Computed values

## monoclinic Ni5Co2La2B6 (C2/m)
DFT-PBE results
mass per unit volume: 7.10 g/cm3
energy relative to competing phases: 78 meV atom⁻¹
cohesive energy E_c: 5.70 eV atom⁻¹
D(E_F): 0.65 per eV per atom

## monoclinic BeNaAsO4 (Cc)
DFT-r2SCAN results
mass per unit volume: 3.43 g/cm3
energy relative to competing phases: 10 meV atom⁻¹
cohesive energy E_c: 4.80 eV atom⁻¹

## orthorhombic Sn2CsI5 (Cmmm)
r2SCAN+rVV10 results
mass per unit volume: 4.72 g/cm3
energy relative to competing phases: 42 meV atom⁻¹
cohesive energy E_c: 2.69 eV atom⁻¹

## Sc2S3-type lutetium(III) selenide
r2SCAN+rVV10 results
mass per unit volume: 7.35 g/cm3
energy relative to competing phases: -129 meV atom⁻¹
cohesive energy E_c: 5.55 eV atom⁻¹

## monoclinic Ti2Ca3N6 (C2/m)
DFT-r2SCAN results
mass per unit volume: 3.31 g/cm3
energy relative to competing phases: 73 meV atom⁻¹
cohesive energy E_c: 5.32 eV atom⁻¹

## rhombohedral CuCaSr (R-3m)
DFT-r2SCAN results
mass per unit volume: 2.94 g/cm3
cohesive energy E_c: 2.65 eV atom⁻¹

## cubic PdFe3Ti4 (Im-3m)
DFT-r2SCAN results
mass per unit volume: 6.84 g/cm3
energy relative to competing phases: 46 meV atom⁻¹
cohesive energy E_c: 4.87 eV atom⁻¹
D(E_F): 0.81 per eV per atom

## cubic VK4I6 (Im-3m)
r2SCAN+rVV10 results
mass per unit volume: 3.39 g/cm3
energy relative to competing phases: 63 meV atom⁻¹
cohesive energy E_c: 2.98 eV atom⁻¹